Simulation summary

crystal & space group & method & result \\
\hline
NpLi$_2$Na$_2$O$_4$ & C2/m & r2SCAN+U & EFG V$_{zz}$ (Na) 1.69 ×10²¹ V/m²; (V$_{xx}$ − V$_{yy}$)/V$_{zz}$ at the Na site 0.15; magnitude of the Na quadrupole coupling constant 4.25 MHz; Na NQR frequency ν$_{NQR}$ (highest line) 2.13 MHz; EFG V$_{zz}$ (Li) -0.165 ×10²¹ V/m²; (V$_{xx}$ − V$_{yy}$)/V$_{zz}$ at the Li site 0.65 \\
IrNiTi$_2$ & Fm$\bar{3}$m & r²SCAN & E$_f$ -0.67 eV atom⁻¹ \\